Simulation summary

Task: estimate the DFT (PBEsol) result for Al6Zn6Y2Gd in Fmmm, #69.
Answer: mean distance from Gd to its 16 nearest neighbours 3.249 Å